Computed values

At the LAK on r2SCAN geometries level, a Ga atom (bonded to 4 O; to 5 O without the defect; 3.92 Å from the defect) at an O vacancy (charge +2; the missing O was bonded to 1 Ga and 2 Zn; nearest metals Zn at 1.9 Å, Ga at 2.2 Å, Zn at 2.6 Å, Ga at 3.2 Å and Ga at 3.9 Å) in amorphous ternary oxide containing gallium and zinc in a mole ratio of 1 to 2 (remark: such values missed their lab check; a learned potential made the glass; includes a lasting rearrangement of the glass) shows a quadrupole coupling C_Q of ⁷¹Ga of 22.8 MHz.
According to transition-state theory with Eckart tunneling on CCSD(T)//ωB97X-D3(BJ), the gas-phase protolysis SiHCl3 + CH3CH2OH → SiHCl2OCH2CH3 + HCl (remark: the same calculation in ωB97M-V missed its lab check on rates; part of the path wasn't followed, so the barrier may be higher) has a log10 of the rate constant in cm³ molecule⁻¹ s⁻¹ (100 °C, high-pressure limit) of -22.2, a log10 of the rate constant in cm³ molecule⁻¹ s⁻¹ (200 °C, high-pressure limit) of -20.7, a log10 of the rate constant in cm³ molecule⁻¹ s⁻¹ (300 °C, high-pressure limit) of -19.7 and a log10 of the rate constant in cm³ molecule⁻¹ s⁻¹ (400 °C, high-pressure limit) of -19.0.
According to PBE0-D3(BJ)/SMD//B3LYP-D4, the In(OH)2(H2O)-AsH2 + H2O2 reaction in water (In–As bond oxidation, cluster model of InAs) (6 additional explicit water molecules, 1 M etchant, stepwise oxidation) (remark: this method missed its lab check; the change with temperature is unreliable; the metal has fewer neighbors than in many solids, so may react far more easily than its film; the metal may hold too few waters; ωB97M-V's barriers on metals are below measured ones) has a log10 of the Eyring rate per bond in s⁻¹ (80 °C, 1 mol/L of etchant) of -4.2.
At the PW6B95-D3(BJ)//ωB97X-D3(BJ) level, the gas-phase reaction MoCl5 + Si(OH)(NH2)3 → Mo(OSi(NH2)3)Cl4 + HCl (second reactant: a molecular model of a silanol on nitride; surface modeled: silicon nitride) (remark: not checked against measurements; the new group bends back onto the metal, which a surface may not allow) shows a reaction enthalpy at 298 K of -88.5 kJ/mol.
According to ωB97M-V/SMD//B3LYP-D4, the aqueous cleavage of the Ge-H bond of Ge(SiH3)3-H (a cluster model of SiGe) by OH⁻ with N(CH3)4⁺ (3 further explicit waters, etchant at 1 mol/L, its parts already together, direct path with no adduct) (remark: this method missed its lab check) has an electronic energy of the reactant complex relative to the separated reactants of -30.8 kJ/mol, an electronic energy of the intermediate relative to the separated reactants (with the bond broken and a new group on the center) of 60.4 kJ/mol, an electronic energy of the second transition state relative to the separated reactants (H transfer) of 63.6 kJ/mol and an electronic energy of the product complex relative to the separated reactants of -9.1 kJ/mol.
According to r2SCAN meta-GGA, an In atom (bonded to 5 O; 3.97 Å from the defect) at an O vacancy (charge +2; the missing O was bonded to 1 In and 2 Ga; nearest metals In at 1.8 Å, Ga at 2.2 Å, Ga at 2.5 Å, In at 3.2 Å and Ga at 3.5 Å) in amorphous In-Ga-Zn oxide (In:Ga:Zn = 1:4:1) (remark: not checked against measurements; a learned potential made the glass; includes a lasting rearrangement of the glass; without the cell's charged background, about 0.2 eV higher per unit of positive charge; with the core hole its sign may differ) has an initial-state In 1s binding-energy shift (relative to its element's mean in the defect-free film) of 0.38 eV and an initial-state In 1s binding-energy shift (relative to the same atom without the defect) of 0.17 eV.
At the rev-vdW-DF2//r2SCAN+rVV10 level, the reaction AlCl3 → AlCl2* + Cl* (dissociative adsorption) on bare wurtzite ZnO(10-10) (computational cell spanning 1.34 nm^2) (remark: r2SCAN+rVV10 missed its lab check on barriers) shows an activation barrier (from the adsorbed state) of 0.27 eV, a transition-state energy (relative to the separated reactants) of -3.10 eV and a reverse barrier of 0.21 eV.
At the B3LYP-D4/C-PCM level, the second transition state for cleavage of the Si–N bond in the SiCN cluster model SiF3-N(CH3)SiH3 by HF2⁻ in water (3 further explicit waters, etchant at 1 mol/L, associative path; at this point: H transfer) shows a Si-N distance (bond to the leaving group) of 1.804 Å and a magnitude of the imaginary frequency of 458 cm-1.